ferroelectric lithium tantalate, Re replacing Li (ReLi) by DFT-HSE06 (remark: this charge state isn't settled) -> nearest-neighbour Re–O distance, charge state +3 2.02 angstrom, rhenium displacement from the lattice site in the +3 charge state 0.23 angstrom, nearest-neighbour Re–O distance, charge state +2 2.05 angstrom, rhenium displacement from the lattice site in the +2 charge state 0.41 angstrom, nearest-neighbour Re–O distance, charge state 0 2.13 angstrom, rhenium displacement from the lattice site in the 0 charge state 0.49 angstrom